First-principles data

* MgRh2S4 [Fd-3m], temperature: 300, mass of: Rh, mass: 27.0: Boltzmann equation in the hybrid HSE06, with Rh's mass set to 27 κC/(κP + κC) at T = 300 K (phonon BTE, HSE06, mass substitution on one element) 1.87 %, 4ph share of the total scattering rate of heat-carrying phonons at 300 K (HSE06 phonon BTE, mass substitution on one element) 2.9 %, κL-weighted median phonon MFP at 300 K (HSE06 BTE, one element's atomic mass modified) 213.1 nm, κL along a at 300 K (HSE06 BTE, one element's mass changed) 30.22 W/m·K, BTE-calculated LTC along the b axis at 300 K using the HSE06 hybrid functional with one element assigned a different mass 30.22 W/m·K, c-axis lattice thermal conductivity κl at T = 300 K from Boltzmann transport with the HSE06 hybrid functional and a modified mass for one element 30.22 W/m·K
* AlIrLiTa [F-43m], temperature: 300, mass of: Ir, mass: 27.0: Boltzmann equation in the hybrid HSE06, with Ir's mass set to 27 κC/(κP + κC) at T = 300 K (phonon BTE, HSE06, mass substitution on one element) 1.10 %, 4ph share of the total scattering rate of heat-carrying phonons at 300 K (HSE06 phonon BTE, mass substitution on one element) 2.4 %, κL-weighted median phonon MFP at 300 K (HSE06 BTE, one element's atomic mass modified) 297.6 nm, κL along a at 300 K (HSE06 BTE, one element's mass changed) 35.25 W/m·K, BTE-calculated LTC along the b axis at 300 K using the HSE06 hybrid functional with one element assigned a different mass 35.25 W/m·K, c-axis lattice thermal conductivity κl at T = 300 K from Boltzmann transport with the HSE06 hybrid functional and a modified mass for one element 35.25 W/m·K
* AgAsGaP3Si2 [P1], temperature: 300, grain: 50, mass of: Si, mass: 72.6: Boltzmann equation in the hybrid HSE06, with Si's mass set to 72.6 κC/(κP + κC) at T = 300 K (phonon BTE, HSE06, mass substitution on one element) 0.31 %, 4ph share of the total scattering rate of heat-carrying phonons at 300 K (HSE06 phonon BTE, mass substitution on one element) 8.0 %, κL-weighted median phonon MFP at 300 K (HSE06 BTE, one element's atomic mass modified) 343.3 nm, κL along a at 300 K (HSE06 BTE, one element's mass changed) 17.24 W/m·K, BTE-calculated LTC along the b axis at 300 K using the HSE06 hybrid functional with one element assigned a different mass 16.93 W/m·K, c-axis lattice thermal conductivity κl at T = 300 K from Boltzmann transport with the HSE06 hybrid functional and a modified mass for one element 16.23 W/m·K